## InGaB6N4P4 (Cm)
DFT-PBEsol results
average distance from Ga to its 2 nearest neighbors: 1.946 Å
average distance from In to its 2 nearest neighbors: 2.141 Å